Formula	Space group	Case	Functional	Length of the most stretched Al–O bond at 12.5% tensile strain [angstrom]	Length of the most stretched Al–O bond at 13.9% tensile strain [angstrom]	Length of the most stretched Al–O bond at 15% tensile strain [angstrom]	Length of the most stretched Al–O bond at 16.2% tensile strain [angstrom]	Length of the most stretched Al–O bond at 17.5% tensile strain [angstrom]
rhombohedral Al2O3	R-3c, No. 167	corundum-type structure, in tension along [10-11], other stresses relaxed	DFT (r2SCAN)	2.312	2.388	2.449	2.522	2.597